Computed values

At the r2SCAN meta-GGA level, the (001) face of tetragonal PtS (space group #84) (terminated by a half-occupied layer of Pt over 2 S, from the bulk band edges) shows an ionization energy of 5.81 eV.
At the r2SCAN meta-GGA level, the (010) face of monoclinic Ir3Si5 (space group #14) (terminated by a half-occupied layer of Ir2Si2 over Si, 2 Ir, Si, Si, 2 Si, 2 Ir, Si, Si, Ir, 2 Si, 2 Si, Ir, Si, Si, 2 Ir, 2 Si, Si, Si, 2 Ir, Si, Ir2Si2 and Si) shows an outer atoms move out from slab middle (Ir) of -0.16 Å and an outer atoms move out from slab middle (Si) of -0.26 Å.
At the r2SCAN meta-GGA level, orthorhombic CrO3Yb (space group #62) shows a formation energy of -2.99 eV/atom.
According to r2SCAN+rVV10 with HSE06 band edges, a H interstitial in tetragonal CdSe4Zn3 (space group #115) (at the chemical potential limit most favorable to the defect) has a formation energy with Fermi level at valence band top (charge +1) of 0.88 eV, a formation energy with Fermi level at valence band top (charge 0) of 2.87 eV and a formation energy with Fermi level at valence band top (charge -1) of 3.91 eV.